Relaxed structures from a DFT study of interstitial H near the interface of SiO2 on 4H-SiC(1-100)

They can include metastable forms and reference structures, such as a clean host or a free molecule. Learned potentials proposed many of the starting structures, and made any amorphous part.

A periodic cell (C80H5O69Si112, charge +1), relaxed in HSE06:
266
Lattice="12.3112 0 0 0 10.0772 0 -0.1149 0.7693 25.09" pbc="T T T"
Si 7.629 5.168 0.185
Si 4.528 5.283 0.181
C 7.77 7.095 0.227
C 1.5 7.192 0.244
C 4.615 7.199 0.16
H 3.042 10.041 0.187
Si 1.489 5.301 0.325
Si 10.762 5.149 0.372
C 10.753 7.042 0.39
Si 3.033 2.794 1.125
C 6.086 4.59 1.052
C 9.153 4.552 1.128
Si 3.061 7.771 1.144
Si 6.144 7.78 1.089
Si -0.006 2.658 1.17
Si 6.113 2.699 1.153
Si 9.182 2.703 1.242
C -0.002 4.544 1.186
C 3.042 4.686 1.192
Si 9.241 7.769 1.233
Si 12.299 7.77 1.198
C 3.052 9.638 1.209
C 12.245 9.648 1.208
C 6.173 9.658 1.188
C 9.204 9.658 1.21
Si 4.591 0.214 2.046
C 1.538 2.095 2.035
C 4.562 2.111 2.001
Si 1.51 0.204 2.058
Si 7.671 0.2 2.121
Si 10.741 0.198 2.12
C 7.639 2.094 2.085
C 10.745 2.091 2.07
Si 6.115 5.222 2.888
Si 9.183 5.216 2.929
C 3.059 7.146 2.924
C 6.155 7.122 2.863
C 12.291 7.109 2.949
Si 12.29 5.209 2.961
Si 3.05 5.259 2.958
C 9.209 7.113 2.959
Si 1.519 2.716 3.822
Si 4.577 2.718 3.804
Si 7.656 2.714 3.847
Si 10.745 2.712 3.842
C 1.517 4.605 3.845
C 4.591 4.608 3.807
C 7.648 4.602 3.806
C 10.731 4.599 3.817
Si 7.667 7.744 3.83
Si 1.519 7.756 3.836
Si 4.603 7.761 3.797
C 1.506 9.643 3.829
C 4.6 9.649 3.814
Si 10.757 7.74 3.85
C 7.673 9.63 3.861
C 10.742 9.629 3.864
Si 3.051 0.193 4.71
Si 6.127 0.196 4.722
Si 9.21 0.191 4.748
Si 12.287 0.193 4.733
C 3.05 2.089 4.698
C 6.115 2.088 4.693
C 9.206 2.087 4.719
C 12.286 2.09 4.707
Si 1.508 5.235 5.623
Si 4.591 5.235 5.59
Si 7.661 5.234 5.595
Si 10.739 5.233 5.603
C 1.514 7.129 5.61
C 4.601 7.131 5.574
C 7.67 7.125 5.594
C 10.748 7.123 5.612
Si 3.045 2.714 6.474
Si 6.125 2.712 6.465
Si 9.212 2.714 6.497
Si 12.277 2.715 6.486
C 3.055 4.604 6.493
C 6.122 4.6 6.464
C 9.206 4.603 6.481
C 12.27 4.604 6.495
Si -0.028 7.75 6.508
Si 3.06 7.75 6.488
Si 6.134 7.753 6.48
Si 9.21 7.752 6.497
C -0.028 9.638 6.499
C 3.048 9.639 6.481
C 6.133 9.64 6.484
C 9.216 9.639 6.507
C 4.589 2.085 7.324
C 7.665 2.088 7.35
C 1.498 2.088 7.352
C 10.752 2.096 7.393
Si 1.508 10.271 7.379
Si 4.59 10.268 7.359
Si 7.673 10.272 7.376
Si 10.754 10.275 7.401
Si 6.122 5.233 8.235
C 6.144 7.124 8.242
Si 3.054 5.231 8.283
Si 9.209 5.237 8.264
Si 12.261 5.234 8.283
C -0.038 7.127 8.286
C 3.062 7.125 8.268
C 9.211 7.129 8.266
Si 1.487 2.706 9.124
Si 4.593 2.713 9.078
Si 7.664 2.716 9.12
C 1.489 4.596 9.144
C 7.656 4.603 9.091
Si 4.622 7.74 9.142
C 4.596 9.623 9.118
C 7.682 9.642 9.141
Si 10.753 2.722 9.185
C 4.608 4.602 9.162
C 10.727 4.614 9.207
Si 1.514 7.751 9.153
Si 7.676 7.757 9.15
Si 10.731 7.757 9.184
C 1.501 9.638 9.153
C 10.758 9.646 9.174
C 3.052 2.054 9.903
C 6.11 2.078 9.949
C 9.196 2.089 10.013
Si 3.061 10.235 10.006
Si 6.129 10.273 9.989
Si 9.218 10.284 10.044
C -0.014 2.106 10.101
Si -0.022 10.279 10.084
Si 7.647 5.243 10.838
Si 1.48 5.243 10.913
C 1.517 7.134 10.926
C 4.665 7.121 10.923
C 7.68 7.142 10.929
Si 4.648 5.228 10.975
Si 10.715 5.266 11.015
C 10.71 7.159 10.987
Si 3.035 2.707 11.601
Si 6.067 2.684 11.702
C 3.032 4.595 11.732
Si 9.209 2.695 11.785
C 6.206 4.557 11.844
C 9.118 4.574 11.775
Si 3.11 7.704 11.768
Si -0.031 7.771 11.803
Si 6.175 7.814 11.823
C 3.075 9.576 11.785
C 6.138 9.688 11.752
C 9.222 9.706 11.831
Si -0.013 2.761 11.918
C -0.047 4.657 11.919
Si 9.173 7.83 11.866
C -0.019 9.635 11.879
C 1.614 2.06 12.643
C 4.514 2.101 12.577
C 7.603 2.131 12.625
Si 4.592 10.289 12.64
C 10.735 2.097 12.704
Si 1.571 10.232 12.681
Si 7.648 10.343 12.661
Si 10.762 10.304 12.785
O 8.693 4.952 13.127
O 3.279 6.931 13.218
O 12.235 7.111 13.302
Si 2.984 5.342 13.437
O 6.383 7.513 13.449
Si 7.153 4.454 13.505
O 8.969 7.577 13.495
Si 0.079 5.517 13.606
H 10.667 2.488 13.728
O 2.121 2.536 13.922
O 7.313 2.844 13.862
H 4.632 9.838 14.046
Si 3.76 2.788 14.109
O 1.56 5.256 14.179
O 1.731 9.726 14.212
O 7.607 9.736 14.174
O 3.996 4.412 14.31
Si 7.654 8.11 14.318
O 10.821 9.85 14.361
O 6.632 5.129 14.841
O 11.386 5.106 14.801
O 4.191 2.096 15.477
O 2.789 7.755 15.746
Si 1.762 9.016 15.657
O 7.653 7.835 15.913
Si 11.185 9.434 15.886
O 0.236 8.55 15.958
O 11.025 3.113 16.444
Si 11.342 4.698 16.362
Si 6.105 5.172 16.361
O 5.076 6.423 16.452
O 9.955 8.696 16.601
O 2.29 10.113 16.741
O 11.504 0.633 16.806
Si 3.99 7.54 16.823
Si 4.202 2.851 16.907
O 5.487 3.8 16.948
O 2.957 3.863 17.102
O 0.454 4.94 17.134
O 10.134 5.459 17.099
O 4.629 9.036 17.087
O 7.426 5.278 17.237
Si 8.504 8.363 17.219
Si 11.696 2.054 17.462
O 0.93 2.438 17.722
Si 3.599 10.166 17.702
Si 1.533 3.938 17.833
O 4.194 1.582 17.918
Si 8.793 5.548 17.991
O 7.77 9.644 17.956
O 3.268 7.122 18.221
O 8.668 7.155 18.325
O 11.024 2.175 18.924
O 8.862 4.392 19.151
O 3.2 9.621 19.179
O 1.803 4.351 19.372
Si 3.333 8.047 19.544
Si 8.006 10.224 19.477
O 9.578 9.817 19.625
O 7.874 1.802 19.77
O 4.8 7.799 20.175
Si 8.543 3.264 20.293
O 11.702 8.195 20.348
Si 11.27 2.207 20.518
O 2.088 7.655 20.469
O 7.016 9.339 20.476
Si 10.69 9.42 20.71
Si 1.204 4.368 20.866
O 11.528 0.687 21.039
O 0.177 3.13 21.02
O 9.883 2.816 21.087
O 0.4 5.774 21.057
Si 0.623 7.378 21.064
Si 6.101 8.097 21.057
O 6.938 6.711 21.245
O 7.758 4.187 21.429
O 2.428 4.168 21.947
O 9.704 8.992 21.935
Si 7.766 5.645 22.144
O 9.223 6.416 22.366
O 5.53 8.386 22.546
O 0.613 7.924 22.577
Si 9.473 7.863 23.004
O 2.943 8.973 23.121
Si 2.74 4.523 23.492
Si 4.473 8.935 23.621
O 7.302 5.511 23.704
Si 1.412 8.802 23.652
O 0.772 10.313 23.701
O 4.092 5.434 23.76
H 7.774 9.308 23.761
O 4.974 10.501 23.759
O 7.662 0.755 23.913
O 10.498 0.875 23.922
O 1.459 5.435 23.917
O 7.992 8.317 23.872
H 10.699 5.526 24.043
O 10.623 8.133 24.076
Si 11.999 1.049 24.586
Si 6.153 1.115 24.603
O 2.866 3.279 24.568
Si 9.098 1.211 24.656
O -0.094 2.666 24.778
O 6.025 2.722 24.755
O 9.02 2.82 24.823

A periodic cell (C80H5O69Si112, net moment 1 μB), relaxed in HSE06:
266
Lattice="12.3112 0 0 0 10.0772 0 -0.1149 0.7693 25.09" pbc="T T T"
Si 7.598 5.203 0.217
Si 4.5 5.284 0.208
C 1.443 7.19 0.234
C 4.572 7.194 0.19
H 3.006 10.037 0.197
Si 1.445 5.3 0.322
Si 10.703 5.152 0.373
C 10.685 7.043 0.357
C 7.623 7.032 0.516
Si 2.993 2.796 1.134
C 6.044 4.572 1.065
Si 3.011 7.767 1.14
Si 6.067 2.693 1.163
Si 12.259 2.659 1.176
C 12.265 4.547 1.187
C 9.118 4.553 1.16
C 2.997 4.687 1.202
Si 6.077 7.773 1.17
Si 9.162 7.768 1.2
Si 12.232 7.762 1.187
C 3.007 9.636 1.219
C 12.198 9.643 1.213
C 6.125 9.657 1.217
C 9.161 9.665 1.222
Si 9.146 2.712 1.257
C 1.494 2.095 2.042
C 4.513 2.109 2.019
Si 1.463 0.201 2.06
Si 4.548 0.214 2.057
Si 7.631 0.199 2.13
Si 10.694 0.196 2.126
C 7.599 2.094 2.096
C 10.708 2.09 2.09
Si 6.071 5.225 2.898
Si 9.146 5.229 2.936
C 3.01 7.148 2.935
C 6.073 7.124 2.946
Si 12.248 5.211 2.961
Si 3.007 5.26 2.965
C 9.178 7.125 2.971
C 12.247 7.111 2.951
Si 1.478 2.717 3.828
Si 4.533 2.719 3.813
C 4.546 4.607 3.822
C 7.61 4.607 3.82
C 10.694 4.603 3.832
Si 7.626 7.742 3.839
Si 1.472 7.756 3.837
Si 4.543 7.762 3.833
C 1.463 9.645 3.839
C 4.552 9.652 3.835
Si 7.617 2.719 3.851
Si 10.708 2.716 3.851
C 1.475 4.606 3.856
Si 10.714 7.743 3.854
C 7.634 9.632 3.877
C 10.705 9.632 3.877
Si 3.007 0.196 4.72
Si 6.087 0.197 4.729
Si 12.247 0.196 4.74
C 3.006 2.091 4.712
C 6.076 2.091 4.705
C 9.167 2.09 4.732
C 12.248 2.093 4.722
Si 9.171 0.192 4.755
Si 1.471 5.237 5.629
Si 4.551 5.237 5.599
Si 7.626 5.237 5.601
Si 10.705 5.236 5.609
C 1.476 7.131 5.621
C 4.552 7.133 5.609
C 7.637 7.128 5.613
C 10.715 7.126 5.626
Si 3.007 2.716 6.482
Si 6.09 2.715 6.47
Si 9.177 2.717 6.503
Si 12.243 2.718 6.494
C 3.017 4.606 6.507
C 6.086 4.603 6.476
C 9.173 4.606 6.493
C 12.235 4.607 6.509
Si 3.018 7.752 6.505
Si 6.098 7.755 6.491
Si 9.177 7.754 6.506
Si 12.247 7.753 6.516
C 3.01 9.642 6.496
C 6.098 9.642 6.497
C 9.182 9.642 6.521
C 12.248 9.641 6.512
C 4.554 2.088 7.334
C 1.462 2.09 7.366
C 7.631 2.09 7.359
C 10.719 2.099 7.406
Si 1.472 10.274 7.389
Si 4.555 10.27 7.366
Si 7.64 10.274 7.383
Si 10.72 10.277 7.41
Si 6.093 5.235 8.242
Si 3.023 5.234 8.292
Si 9.181 5.239 8.271
Si 12.232 5.237 8.29
C 3.029 7.128 8.287
C 6.116 7.127 8.258
C 9.184 7.132 8.281
C 12.245 7.129 8.299
Si 1.456 2.709 9.133
Si 4.563 2.715 9.084
Si 7.636 2.718 9.125
C 7.628 4.606 9.1
C 4.568 9.626 9.13
Si 10.725 2.725 9.193
C 1.459 4.599 9.156
C 4.58 4.604 9.173
C 10.7 4.616 9.217
Si 4.594 7.742 9.154
Si 1.484 7.754 9.165
Si 7.648 7.759 9.161
Si 10.704 7.76 9.194
C 1.471 9.641 9.166
C 7.655 9.644 9.154
C 10.731 9.649 9.187
C 3.022 2.057 9.912
C 6.082 2.08 9.956
C 9.168 2.089 10.022
Si 3.032 10.238 10.014
Si 6.103 10.274 9.998
C -0.042 2.11 10.116
Si 9.191 10.285 10.054
Si 12.262 10.284 10.097
Si 7.626 5.245 10.844
Si 1.456 5.247 10.921
C 1.494 7.138 10.938
C 4.644 7.124 10.938
C 7.659 7.144 10.944
Si 4.625 5.23 10.982
Si 10.694 5.268 11.022
C 10.688 7.163 11
Si 3.01 2.71 11.607
Si 6.047 2.686 11.705
C 3.009 4.598 11.739
Si 9.187 2.695 11.79
C 9.099 4.574 11.778
Si 3.087 7.707 11.777
Si -0.051 7.778 11.811
Si 6.155 7.816 11.84
C 3.053 9.579 11.794
C 6.118 9.689 11.763
C 9.202 9.708 11.846
Si -0.035 2.765 11.933
C 6.187 4.559 11.852
C 12.242 4.662 11.931
Si 9.153 7.832 11.879
C -0.038 9.641 11.894
C 4.494 2.103 12.574
C 7.582 2.132 12.63
Si 4.571 10.292 12.646
C 1.596 2.063 12.66
C 10.712 2.101 12.717
Si 1.555 10.234 12.699
Si 7.627 10.343 12.672
Si 10.745 10.307 12.802
O 8.68 4.952 13.13
O 3.257 6.934 13.228
O 12.226 7.123 13.311
Si 2.968 5.344 13.443
Si 7.142 4.455 13.508
O 6.37 7.522 13.469
O 8.955 7.58 13.509
Si 0.065 5.529 13.612
H 10.64 2.493 13.74
O 2.114 2.538 13.938
O 7.295 2.845 13.867
Si 3.755 2.792 14.108
H 4.612 9.846 14.052
O 1.544 5.255 14.186
O 1.742 9.73 14.229
O 7.592 9.74 14.188
O 3.99 4.416 14.306
Si 7.645 8.114 14.341
O 10.825 9.86 14.382
O 6.647 5.135 14.847
O 11.373 5.145 14.811
O 4.23 2.093 15.457
Si 1.784 9.014 15.675
O 2.806 7.748 15.765
O 7.664 7.841 15.936
Si 11.201 9.425 15.902
O 0.257 8.551 15.964
O 11.095 3.086 16.354
Si 11.366 4.683 16.357
Si 6.136 5.176 16.372
O 5.114 6.431 16.437
O 9.986 8.651 16.597
O 11.502 0.614 16.846
Si 4.034 7.55 16.82
O 2.313 10.105 16.763
Si 4.231 2.851 16.885
O 5.511 3.803 16.946
O 2.979 3.859 17.031
O 4.667 9.056 17.041
O 0.478 4.924 17.13
O 10.157 5.393 17.133
O 7.46 5.265 17.242
Si 8.542 8.335 17.245
Si 11.731 2.064 17.43
O 0.974 2.421 17.688
Si 3.642 10.167 17.701
Si 1.576 3.923 17.804
O 4.216 1.593 17.903
Si 8.818 5.509 18.027
O 7.856 9.614 18.014
O 3.368 7.135 18.24
O 8.714 7.12 18.338
O 11.051 2.304 18.87
O 8.87 4.364 19.186
O 3.305 9.617 19.187
O 1.914 4.327 19.329
Si 8.168 10.185 19.532
Si 3.552 8.054 19.563
O 9.765 9.826 19.58
O 7.982 1.757 19.814
O 5.07 7.864 20.046
O 12.172 8.346 20.014
Si 8.608 3.232 20.348
Si 11.362 2.268 20.461
Si 11.038 9.427 20.5
O 2.422 7.609 20.603
O 7.231 9.302 20.568
Si 1.295 4.425 20.816
O 11.763 0.752 20.865
O 0.543 5.86 20.926
O 0.225 3.233 20.971
Si 0.86 7.448 20.963
O 9.976 2.789 21.1
Si 6.264 8.069 21.115
O 6.991 6.623 21.257
O 7.83 4.127 21.492
O 10.337 8.742 21.735
O 2.473 4.203 21.937
Si 7.877 5.617 22.176
O 9.363 6.322 22.271
O 0.668 7.971 22.474
O 5.466 8.326 22.507
Si 9.623 7.841 22.804
O 8.133 8.387 23.111
O 2.932 9.007 23.174
H 7.955 9.327 23.269
Si 2.731 4.537 23.499
Si 1.386 8.811 23.638
Si 4.476 8.907 23.628
O 7.393 5.522 23.732
O 0.728 10.315 23.702
O 4.074 5.444 23.783
O 4.989 10.466 23.754
O 7.638 0.826 23.918
O 10.452 0.863 23.918
O 1.434 5.433 23.911
O 10.63 8.106 24.05
H 10.641 5.484 24.06
Si 11.948 1.04 24.588
Si 6.144 1.096 24.616
O 2.835 3.286 24.574
Si 9.058 1.22 24.665
O 5.963 2.704 24.779
O 12.171 2.658 24.789
O 9.024 2.833 24.843

A periodic cell (C80H5O69Si112, charge -1), relaxed in HSE06:
266
Lattice="12.3112 0 0 0 10.0772 0 -0.1149 0.7693 25.09" pbc="T T T"
Si 4.5 5.298 0.213
Si 7.589 5.276 0.217
C 1.437 7.196 0.235
C 4.568 7.2 0.205
H 3.004 10.039 0.199
Si 1.437 5.307 0.323
C 10.662 7.048 0.347
Si 10.691 5.159 0.372
C 7.616 7.082 0.383
Si 2.988 2.802 1.137
C 6.038 4.587 1.064
Si 3.012 7.772 1.141
Si 6.13 7.756 1.141
Si 6.058 2.71 1.155
Si 9.141 2.722 1.241
Si 12.248 2.663 1.174
C 9.11 4.563 1.157
C 12.258 4.552 1.187
C 2.989 4.693 1.203
Si 9.099 7.747 1.17
Si 12.211 7.767 1.171
C 3.001 9.642 1.223
C 12.189 9.648 1.212
C 6.119 9.66 1.218
C 9.151 9.663 1.215
C 1.486 2.1 2.042
C 4.507 2.116 2.024
Si 1.454 0.205 2.054
Si 4.551 0.215 2.05
Si 7.625 0.203 2.114
Si 10.675 0.196 2.114
C 7.594 2.102 2.087
C 10.701 2.095 2.091
Si 6.067 5.244 2.887
Si 9.138 5.243 2.923
C 6.062 7.137 2.948
C 12.237 7.117 2.945
C 3.002 7.154 2.939
Si 12.239 5.217 2.955
Si 3.002 5.268 2.963
C 9.174 7.134 2.97
Si 1.471 2.723 3.823
Si 4.528 2.727 3.808
Si 7.612 2.728 3.836
Si 10.701 2.723 3.843
C 4.541 4.615 3.822
C 7.604 4.614 3.817
C 10.688 4.609 3.831
Si 7.62 7.747 3.826
Si 10.7 7.748 3.843
Si 1.463 7.762 3.828
Si 4.544 7.768 3.826
C 1.456 9.651 3.838
C 4.545 9.659 3.837
C 1.468 4.612 3.855
C 7.629 9.64 3.873
C 10.698 9.638 3.874
Si 3.002 0.202 4.712
Si 6.083 0.203 4.719
Si 9.164 0.198 4.744
Si 12.238 0.202 4.732
C 2.999 2.097 4.713
C 6.071 2.098 4.701
C 9.161 2.096 4.729
C 12.241 2.099 4.722
Si 1.466 5.243 5.623
Si 4.547 5.245 5.592
Si 7.621 5.245 5.59
Si 10.7 5.243 5.601
C 1.469 7.137 5.62
C 4.545 7.14 5.612
C 7.632 7.135 5.612
C 10.712 7.133 5.625
Si 3.002 2.722 6.476
Si 6.086 2.721 6.461
Si 9.172 2.723 6.494
Si 12.238 2.724 6.488
C 3.012 4.612 6.507
C 6.082 4.609 6.474
C 9.168 4.612 6.49
C 12.23 4.613 6.508
Si 3.013 7.758 6.5
Si 6.094 7.76 6.483
Si 9.172 7.759 6.498
Si 12.242 7.758 6.51
C 3.004 9.648 6.496
C 6.093 9.649 6.495
C 9.178 9.648 6.518
C 12.244 9.647 6.511
C 4.55 2.094 7.332
C 1.457 2.096 7.367
C 7.627 2.096 7.357
C 10.714 2.104 7.404
Si 1.467 10.279 7.383
Si 4.551 10.276 7.359
Si 7.636 10.279 7.376
Si 10.716 10.283 7.403
Si 6.09 5.241 8.235
Si 3.019 5.239 8.287
Si 9.178 5.245 8.263
Si 12.229 5.242 8.284
C 3.025 7.133 8.288
C 6.112 7.133 8.257
C 9.181 7.138 8.279
C 12.242 7.135 8.299
Si 1.453 2.714 9.129
Si 4.56 2.72 9.078
Si 7.633 2.723 9.118
C 7.625 4.611 9.098
Si 4.591 7.747 9.149
C 4.565 9.632 9.128
Si 10.721 2.729 9.187
C 1.456 4.604 9.156
C 4.577 4.61 9.172
C 10.697 4.621 9.216
Si 1.48 7.759 9.162
Si 7.645 7.764 9.155
Si 10.701 7.764 9.189
C 1.468 9.646 9.165
C 7.652 9.649 9.151
C 10.729 9.654 9.186
C 3.019 2.062 9.912
C 6.079 2.085 9.954
C 9.165 2.094 10.019
Si 3.03 10.243 10.01
Si 6.1 10.279 9.992
Si 9.189 10.29 10.049
C -0.045 2.115 10.116
Si 12.261 10.288 10.094
Si 7.625 5.25 10.838
Si 1.454 5.252 10.918
C 1.492 7.142 10.939
C 4.643 7.129 10.937
C 7.657 7.149 10.942
Si 4.623 5.235 10.977
Si 10.693 5.272 11.016
C 10.687 7.167 10.998
Si 3.009 2.715 11.604
Si 6.045 2.691 11.7
C 3.008 4.603 11.739
Si 9.186 2.699 11.785
C 6.186 4.564 11.85
C 9.098 4.578 11.774
Si 3.086 7.712 11.774
Si -0.054 7.78 11.811
Si 6.155 7.821 11.837
C 3.053 9.584 11.792
C 6.117 9.694 11.76
C 9.202 9.713 11.843
Si -0.036 2.768 11.929
C 12.24 4.665 11.93
Si 9.152 7.836 11.874
C -0.036 9.644 11.896
C 4.493 2.108 12.572
C 7.58 2.136 12.626
Si 4.571 10.297 12.642
C 1.596 2.066 12.662
C 10.71 2.105 12.715
Si 1.558 10.236 12.702
Si 7.627 10.348 12.668
Si 10.745 10.31 12.8
O 8.681 4.955 13.127
O 3.255 6.941 13.229
O 12.218 7.123 13.312
Si 2.967 5.35 13.44
Si 7.142 4.458 13.503
O 6.373 7.529 13.468
O 8.957 7.585 13.505
Si 0.063 5.529 13.611
H 10.637 2.497 13.738
O 2.114 2.544 13.938
O 7.295 2.849 13.864
H 4.613 9.852 14.049
Si 3.756 2.798 14.106
O 1.544 5.262 14.184
O 1.759 9.731 14.233
O 7.594 9.746 14.185
O 3.99 4.423 14.303
Si 7.649 8.12 14.339
O 10.835 9.863 14.38
O 6.65 5.139 14.842
O 11.378 5.135 14.814
O 4.234 2.102 15.455
Si 1.804 9.018 15.683
O 2.822 7.749 15.784
O 7.676 7.847 15.932
Si 11.215 9.423 15.899
O 0.274 8.554 15.961
O 11.095 3.085 16.372
Si 11.373 4.68 16.364
Si 6.151 5.181 16.372
O 5.133 6.439 16.435
O 10.007 8.633 16.585
O 11.509 0.614 16.841
Si 4.058 7.558 16.835
O 2.331 10.107 16.772
Si 4.24 2.857 16.886
O 5.521 3.809 16.942
O 2.989 3.865 17.035
O 4.687 9.067 17.035
O 0.488 4.921 17.128
O 10.17 5.399 17.137
O 7.479 5.262 17.233
Si 8.56 8.337 17.242
Si 11.741 2.058 17.441
O 0.988 2.418 17.674
Si 3.662 10.169 17.711
Si 1.585 3.92 17.808
O 4.23 1.599 17.902
Si 8.829 5.509 18.035
O 7.897 9.629 17.998
O 3.421 7.144 18.264
O 8.723 7.122 18.333
O 11.08 2.285 18.887
O 8.882 4.362 19.186
O 3.338 9.619 19.196
O 1.918 4.316 19.332
Si 8.196 10.186 19.531
Si 3.608 8.061 19.596
O 9.795 9.833 19.582
O 8.003 1.759 19.792
O -0.061 8.39 19.984
O 5.117 7.887 20.084
Si 8.609 3.229 20.352
Si 11.367 2.261 20.485
O 7.249 9.304 20.533
Si 11.066 9.411 20.501
O 2.463 7.608 20.616
Si 1.298 4.434 20.822
O 11.754 0.748 20.909
O 0.561 5.879 20.905
O 0.227 3.241 20.978
Si 0.894 7.468 20.958
O 9.98 2.797 21.102
Si 6.324 8.079 21.17
O 6.996 6.599 21.258
O 7.807 4.103 21.482
O 10.39 8.6 21.663
O 2.473 4.212 21.941
Si 7.877 5.59 22.19
O 9.383 6.246 22.253
O 0.686 7.981 22.468
O 5.476 8.32 22.534
Si 9.599 7.794 22.761
O 8.135 8.435 22.93
O 2.939 9.01 23.181
Si 2.728 4.546 23.508
Si 1.395 8.819 23.643
Si 4.486 8.913 23.649
O 7.393 5.496 23.74
O 0.726 10.318 23.706
O 4.068 5.452 23.787
O 4.971 10.478 23.763
O 7.613 0.897 23.92
O 10.449 0.86 23.909
O 1.427 5.439 23.911
H 7.754 8.313 23.869
O 10.573 8.09 24.031
H 10.645 5.475 24.065
Si 11.935 1.042 24.585
Si 6.142 1.107 24.613
Si 9.036 1.208 24.644
O 2.824 3.293 24.576
O 5.917 2.718 24.782
O 12.17 2.66 24.788
O 9.056 2.831 24.84
